Simulation summary

Formula & Case & Theory & Remark & Result \\
\hline
gaseous SiCl3(NiPr2)⁻ & doublet, anion of: trichloro(diisopropylamino)silane & ωB97X-D3(BJ) & - & Hirshfeld charge on Si 0.23 e; minimum Hirshfeld charge on a single Cl atom -0.33 e; maximum Hirshfeld partial charge among the Cl atoms -0.23 e; Hirshfeld charge on the diisopropylamido ligand -0.35 e; Hirshfeld N$_{α}$ − N$_{β}$ for the Si atom 0.52; lowest Hirshfeld spin population among the chlorine atoms 0.04 \\
gaseous Si(NMe2)3(NEtMe) & name: tris(dimethylamino)(ethylmethylamino)silane & ωB97X-D3(BJ) & - & Hirshfeld charge on Si 0.46 e; q$_{Hirshfeld}$ per NMe2 ligand -0.12 e; net Hirshfeld charge on the ethylmethylamide ligand -0.11 e \\
gaseous SiOI2⁻ & doublet, anion of: diiodooxosilicon & ωB97X-D3(BJ) & - & Hirshfeld charge on Si 0.12 e; Hirshfeld charge on O -0.55 e; net charge on each I atom from Hirshfeld population analysis -0.29 e; Hirshfeld N$_{α}$ − N$_{β}$ for the Si atom 0.51; Hirshfeld N$_{α}$ − N$_{β}$ for the O atom 0.14; Hirshfeld spin population on each I atom 0.17 \\
gaseous SiH3Cl⁻ & doublet, anion of: chlorosilane & ωB97X-D3(BJ) & the ion is at best metastable & Hirshfeld charge on Si -0.07 e; minimum Hirshfeld charge on a single H atom -0.16 e; maximum Hirshfeld partial charge among the H atoms -0.13 e; Hirshfeld charge on Cl -0.52 e; Hirshfeld N$_{α}$ − N$_{β}$ for the Si atom 0.66; lowest Hirshfeld spin population among the hydrogen atoms 0.02 \\
gaseous SiClBr & name: bromochlorosilylene & ωB97X-D3(BJ) & - & Hirshfeld charge on Si 0.25 e; Hirshfeld charge on Cl -0.13 e; Hirshfeld charge on Br -0.12 e \\
gaseous Si(O)Me & name: methyloxosilicon & ωB97X-D3(BJ) & - & Hirshfeld charge on Si 0.44 e; Hirshfeld charge on O -0.44 e; Hirshfeld fragment charge of the CH3 ligand 0.00 e; Hirshfeld N$_{α}$ − N$_{β}$ for the Si atom 0.61; Hirshfeld N$_{α}$ − N$_{β}$ for the O atom 0.19; spin population on the CH₃ ligand from Hirshfeld analysis 0.20 \\
gaseous Si(tBu)Cl3⁻ & doublet, anion of: (tert-butyl)trichlorosilane & ωB97X-D3(BJ) & - & Hirshfeld charge on Si 0.19 e; q$_{Hirshfeld}$(tBu) -0.31 e; minimum Hirshfeld charge on a single Cl atom -0.33 e; maximum Hirshfeld partial charge among the Cl atoms -0.22 e; Hirshfeld N$_{α}$ − N$_{β}$ for the Si atom 0.53; Hirshfeld spin population on the tert-butyl ligand 0.07 \\
gaseous SiCl4 & name: silicon tetrachloride & ωB97X-D3(BJ) & - & Hirshfeld charge on Si 0.34 e; net charge on each Cl atom from Hirshfeld population analysis -0.09 e \\